First-principles data

* CaMgMnF₆(10-11) surface [P-31c], terminated by F over Mg (out of MgF) and F, from the bulk band edges: HSE06 E_vac − E_CBM 1.49 eV
* zinc-blende aluminium arsenide(100) surface [F-43m], terminated by a half-occupied layer of Al over As: r²SCAN Al surface-atom displacement along the outward normal, referenced to the slab center -1.36 angstrom
* Y6Ru2In [Immm], (011) surface, ending in In over Y: r²SCAN WF 3.48 eV
* CuAlGeS4 [I-4], Cu vacancy, in the growth that favours it most: r²SCAN with HSE06 band edges defect formation enthalpy with the Fermi energy at midgap -0.01 eV